{"compound": "W3ZrS8", "space_group": "P-6m2", "method": "rSCAN", "remark": "doubtful: it includes the strain energy of another functional's geometry", "formation energy [eV/atom]": -1.04}
{"compound": "Cu₂HgSiSSe₃", "space_group": "Cm", "method": "DFT-r2SCAN", "lowest optical phonon at the zone centre (negative if imaginary) [cm⁻¹]": 33.39}